Simulation summary

Formula; Symmetry; Functional; Formation energy from the elements [eV/atom]
Nb3Ta3CN2; P3; PBEsol; -0.95